Within r2SCAN ΔSCF, an O atom (neighbours Zn at 2.05 Å (which has 4 O), In at 2.14 Å (5 O), In at 2.17 Å (6 O), In at 2.27 Å (5 O); 2.54 Å from the defect) at an O vacancy (charge 0; the missing O was bonded to 3 In and 1 Zn; nearest metals In at 1.7 Å, In at 2.1 Å, Zn at 2.4 Å, In at 2.7 Å and Zn at 3.1 Å) in amorphous In-Ga-Zn-O (In:Ga:Zn = 4:2:3) (remark: not checked against measurements; a learned potential made the glass; it may ionize in a larger cell) is found to have a core-level O 1s binding-energy shift (relative to its element's mean in the defect-free film) of -0.41 eV.
Within r2SCAN+rVV10, a Si atom (in SiH2; bonded to 2 H, and to 3 W of the surface) of the adsorbed product of the step SiH4 → SiH3* + H* on bare W(110) (coverage 0.88 per nm²) (remark: the product may have lower forms) is found to have a shortest bond length Si-H of 1.48 Å, a longest bond length Si-H of 1.70 Å, a shortest bond length Si-W (to the surface) of 2.49 Å, a longest bond length Si-W (to the surface) of 2.57 Å and a height above the adsorbate-free surface's top heavy atom of 1.9 Å.
An O atom (bonded to 3 In; 3.29 Å from the defect) at an O vacancy (charge +2; the missing O was bonded to 1 In and 2 Ga; nearest metals Ga at 2.0 Å, In at 2.4 Å, Ga at 2.6 Å, Zn at 2.6 Å and In at 3.2 Å) in amorphous In-Ga-Zn-O (In:Ga:Zn = 1:2:1) was studied in r2SCAN meta-GGA (remark: not checked against measurements; a learned potential made the glass; includes a lasting rearrangement of the glass; without the cell's charged background, about 0.2 eV higher per unit of positive charge; with the core hole its sign may differ), where its initial-state O 1s binding-energy shift (relative to its element's mean in the defect-free film) equals -0.39 eV and its initial-state O 1s binding-energy shift (relative to the same atom without the defect) equals -0.26 eV.
The C_Al-Ge_Al associate in alpha-Al₂O₃ (R3̄c) (charge +2, C3 symmetry) was studied in r2SCAN meta-GGA, where its mean distance from C to 3 O neighbours (for the defect's C) equals 1.299 Å and its net spin moment equals 0 μB.
The Cu_Si defect in tetragonal molybdenum silicide MoSi₂ (I4/mmm) was studied in LAK + defect scattering theory (remark: not checked against measurements; only the initial slope, as a whole at.% may add far less; may not be converged with the cell's size), where its residual resistivity in the dilute limit (averaged over directions) equals 153 μΩ cm per at.%.
tetragonal strontium nickel antimonide SrNi₂Sb₂ (I4/mmm) (r2SCAN structure) was studied in HSE06 hybrid DFT, where its ballistic conductance per area (across the (001) plane) equals 0.560 ×10¹⁵ S/m², its ballistic conductance per area (across the (100) plane) equals 0.499 ×10¹⁵ S/m², its ballistic conductance per area (across the (110) plane) equals 0.485 ×10¹⁵ S/m², its ballistic conductance per area (across the (101) plane) equals 0.516 ×10¹⁵ S/m² and its ballistic conductance per area (across the (111) plane) equals 0.497 ×10¹⁵ S/m².
S on Si's site in zinc-blende SiGe (F-43m) (an ordered alloy, net spin 1 μB at charge +1 and 0 μB at charge 0) was studied in HSE06 hybrid DFT (remark: from an extrapolated curve; such barriers missed their lab check, and real ones can be far lower), where its classical capture barrier from the configuration-coordinate curves (electron capture at charge +1) equals 1.01 eV.
the reaction Rh(cod)(Cp)* → Rh(cod)* + (Cp)* on Rh(111) precovered with 5.1 O per nm² (1.57 nm² cell, cod: 1,5-cyclooctadiene) was studied in harmonic transition-state theory on optB88-vdW//rev-vdW-DF2 (remark: the same calculation in rev-vdW-DF2 missed its lab check on clean surfaces' barriers; any barrier to entering the layer is left out; the saddle is mainly another motion than the bond's breaking; may be too fast, as any rise to the separated fragments isn't counted), where its log10 of the reaction probability per collision from the gas (300 °C, if the layer doesn't block it) equals 0.0.